With HSE06 + SOC, we obtain for p-type conduction in rhombohedral Bi2Te3 a peak thermoelectric power factor per relaxation time at 600 K for a thermopower magnitude of 100 μV/K or more of 30 ×10¹⁰ W/(m K² s).
With DFT (r2SCAN), we obtain for Na2PdC2 (space group P-3m1) (at 300 K) a phonon thermal conductivity in the a direction inside one 100 nm grain of 1.7 W/m-K and a lattice contribution to the thermal conductivity along b within one grain of size 100 nm of 1.7 W/m-K.
Calculations on F-43m SiC(110) on Im-3 CoSb3(110) with r2SCAN+rVV10 yield a work of separation (WoS) of 1.70 J/m² and an interface dipole Δ of 0.56 eV.
Calculations on orthorhombic Fe3NiPt4 (space group Pmma) with r2SCAN + SOC yield a magnetic anisotropy constant K of 1.12 MJ/m³, a MAE of 0.19 meV per magnetic atom, an anisotropy field of 2.2 T, a hardness parameter κ of 0.93 and an upper bound on (BH)_max of 322 kJ/m³.
With r2SCAN+rVV10, we obtain for PtSi (100) [Pnma] grown on GeO2 (10-10) [P3121] (remark: this method failed a lab check: work of separation) a work of separation (WoS) of 1.89 J/m².
With r2SCAN + SOC, we obtain for FeNi5Zn2 (space group I4/mmm) a magnetic anisotropy constant K of -0.37 MJ/m³ and a MAE of -0.035 meV per magnetic atom.
With DFT (r2SCAN), we obtain for ScMg2Au (space group Cmcm) an electric field gradient (EFG) Vzz at gold nuclei of 14.0 ×10²¹ V/m², an asymmetry parameter η of the Au EFG tensor of 0.09, an absolute value of the nuclear quadrupole coupling constant of gold of 185 MHz and an Au NQR frequency ν_NQR (highest line) of 92.7 MHz.
With r2SCAN + SOC, we obtain for p-type conduction in monoclinic Cu2ZrSeS2 (space group C2/m) (remark: The undoped crystal's own electrons and holes change the coefficient by 10 μV/K or more up to 10¹⁸ per cm³ at 600 K and up to 10¹⁹ at 900 K, and the second set's often at heavier doping and lower temperature too. Those values hang on the gap, and on giving electrons and holes the same relaxation time. r2SCAN usually makes a gap too narrow. HSE06 gives these bands a gap of 1.23 eV) a maximum PF/τ at 300 K of 7.7 ×10¹⁰ W/(m K² s).
Calculations on hcp Y with B3LYP yield a spin moment per Y atom of 0.37 Bohr magnetons.
With r2SCAN+rVV10, we obtain for rhombohedral Cs8Au3HBr4 (space group R-3m) an electric field gradient (EFG) Vzz at gold nuclei of -0.83 ×10²¹ V/m², an asymmetry parameter η of the Au EFG tensor of 0.88, an absolute value of the nuclear quadrupole coupling constant of gold of 11.0 MHz and an Au NQR frequency ν_NQR (highest line) of 6.17 MHz.
Calculations on rhombohedral CdInSbSe (space group R3m) with r2SCAN+rVV10 yield a square root of the c-axis mean-square displacement (MSD) of Cd at 298 K of 0.145 Å, a √⟨u_⊥c²⟩ of Cd at 298 K of 0.151 Å, a square root of the c-axis mean-square displacement (MSD) of In at 298 K of 0.144 Å, a √⟨u_⊥c²⟩ of In at 298 K of 0.140 Å, a square root of the c-axis mean-square displacement (MSD) of Sb at 298 K of 0.131 Å and a √⟨u_⊥c²⟩ of Sb at 298 K of 0.134 Å.
With r2SCAN + SOC, we obtain for tetragonal Nb2CrFe (space group P4/mmm) a magnetic anisotropy constant K of 0.24 MJ/m³, a MAE of 0.044 meV per magnetic atom, an anisotropy field of 2.5 T, a hardness parameter κ of 2.26 and an upper bound on (BH)_max of 12 kJ/m³.